Calculated properties

compound & space group & case & theory & remark & Si 2p initial-state CLS (binding-energy scale, perfect-crystal reference) of one atom at a distance of 2.4 Å from the defect centre [eV] & Si 2p initial-state CLS (binding-energy scale, perfect-crystal reference) of one atom at a distance of 2.5 Å from the defect centre [eV] & Si 2p initial-state CLS (binding-energy scale, perfect-crystal reference) of one atom at a distance of 2.6 Å from the defect centre [eV] & initial-state Si 2p ΔBE referenced to the defect-free host (1 atom, distance to defect center 3.2 Å, algebraic minimum over 2 nonequivalent sites at that distance) [eV] & initial-state ΔEB(Si 2p) w.r.t. perfect crystal (one atom at r = 3.2 Å from defect center, higher-valued of 2 site types at this r) [eV] & Si 2p initial-state CLS (binding-energy scale, perfect-crystal reference) of one atom at a distance of 3.4 Å from the defect centre [eV] \\
\hline
β-trisilicon tetranitride & P63/m & pair made of C incorporated on the Si sublattice and C incorporated on the N sublattice, q = +1, N site (3 × Si, 1.73 Å) & r2SCAN & such values missed their lab check; the frozen core may make Si's shifts 10 to 20% too large & 0.42 & 0.39 & 0.92 & 0.45 & 0.60 & 0.41 \\